Calculated properties

Formula, Case, Theory, Lowest Hirshfeld spin population on one Cl atom, Highest Hirshfeld spin population on one Cl atom
gaseous Ta(CF3)Cl4⁻, "doublet, anion of: tetrachloro(trifluoromethyl)tantalum", ωB97X-D3(BJ), 0.01, 0.06
gaseous Zr(SiH3)Cl3⁻, "doublet, anion of: trichloro(silyl)zirconium", ωB97X-D3(BJ), 0.03, 0.06
gaseous WOCl3⁻, "triplet, anion of: trichlorooxotungsten", ωB97X-D3(BJ), 0.12, 0.13
gaseous WHCl5⁺, "doublet, rearranged, cation of: pentachlorohydridotungsten", ωB97X-D3(BJ), 0.01, 0.10
gaseous Ta(vinyl)Cl4⁻, "doublet, anion of: tetrachloro(vinyl)tantalum", ωB97X-D3(BJ), 0.01, 0.07
gaseous GeCpCl3⁻, "doublet, anion of: trichloro(cyclopentadienyl)germane", ωB97X-D3(BJ), 0.07, 0.21